First-principles data

[LAK on r2SCAN geometries] InGaZnO4 (amorphous, low density, 4.75 g/cm³), In atom (bonded to 5 O; 3.73 Å from the defect) at interstitial H (charge +1; as a hydroxyl; nearest metals Ga at 2.4 Å, In at 2.7 Å, Zn at 2.9 Å, In at 2.9 Å and Zn at 3.2 Å) (remark: such values missed their lab check, which had only other elements; a learned potential made the glass): ¹¹⁵In quadrupole coupling C_Q (eQV_zz/h) = 228 MHz